DFT results

Q: What does r2SCAN give for yttrium oxytungstate (Y2WO6) (No. 13)?
A: The mean net atomic charge of Y from Bader analysis is 2.28 e, the mean net atomic charge of W from Bader analysis is 3.12 e and the mean net atomic charge of O from Bader analysis is -1.28 e.

Task: estimate the r2SCAN result for La2Pt6Al (No. 164).
Answer: mean net atomic charge of La from Bader analysis 1.66 e, mean net atomic charge of Pt from Bader analysis -0.90 e and mean net atomic charge of Al from Bader analysis 2.10 e

Q: What does r2SCAN give for Cu2Si (No. 65)?
A: The mean net atomic charge of Cu from Bader analysis is 0.01 e and the mean net atomic charge of Si from Bader analysis is -0.02 e.

Task: estimate the r2SCAN result for YCo2GeN (No. 63).
Answer: mean net atomic charge of Y from Bader analysis 1.85 e, mean net atomic charge of Co from Bader analysis 0.06 e, mean net atomic charge of Ge from Bader analysis -0.39 e and mean net atomic charge of N from Bader analysis -1.58 e

Task: estimate the r2SCAN result for Ni2Cu (No. 139).
Answer: mean net atomic charge of Ni from Bader analysis -0.01 e and mean net atomic charge of Cu from Bader analysis 0.01 e

Q: What does r2SCAN+U give for calcium copper oxychloride (Ca2CuO2Cl2) (No. 139)?
A: The mean net atomic charge of Ca from Bader analysis is 1.60 e, the mean net atomic charge of Cu from Bader analysis is 1.11 e, the mean net atomic charge of O from Bader analysis is -1.34 e and the mean net atomic charge of Cl from Bader analysis is -0.82 e.

Task: estimate the r2SCAN result for LuPtSi (No. 62).
Answer: mean net atomic charge of Lu from Bader analysis 1.73 e, mean net atomic charge of Pt from Bader analysis -1.87 e and mean net atomic charge of Si from Bader analysis 0.13 e

Task: estimate the r2SCAN+rVV10 result for Na2UZr2Se6 (C2/m).
Answer: mean net atomic charge of Na from Bader analysis 0.86 e, mean net atomic charge of U from Bader analysis 1.83 e, mean net atomic charge of Zr from Bader analysis 1.92 e and mean net atomic charge of Se from Bader analysis -1.23 e

Q: What does r2SCAN give for EuPt4Ag (No. 216)?
A: The mean net atomic charge of Eu from Bader analysis is 1.50 e, the mean net atomic charge of Pt from Bader analysis is -0.43 e and the mean net atomic charge of Ag from Bader analysis is 0.23 e.

Q: What does r2SCAN give for Ca2ZnSi3 (No. 44)?
A: The mean net atomic charge of Ca from Bader analysis is 1.37 e, the mean net atomic charge of Zn from Bader analysis is -0.38 e and the mean net atomic charge of Si from Bader analysis is -0.79 e.

Q: What does r2SCAN+rVV10 give for Rb2LiPbI5 (No. 36)?
A: The mean net atomic charge of Rb from Bader analysis is 0.83 e, the mean net atomic charge of Li from Bader analysis is 0.89 e, the mean net atomic charge of Pb from Bader analysis is 1.02 e and the mean net atomic charge of I from Bader analysis is -0.71 e.

Q: What does r2SCAN give for ZrPtAg (No. 107)?
A: The mean net atomic charge of Zr from Bader analysis is 1.79 e, the mean net atomic charge of Pt from Bader analysis is -1.34 e and the mean net atomic charge of Ag from Bader analysis is -0.46 e.